Calculated properties

r2SCAN with HSE06 band edges predicts that S on the Zn site (S_Zn) in tetragonal Ga2S4Zn (P-42m) (remark: further charges may be stable) has an unpaired electron count at charge +3 of 1, an unpaired electron count at charge +1 of 1, an unpaired electron count at charge 0 of 0.00 and an unpaired electron count at charge -2 of 0.00.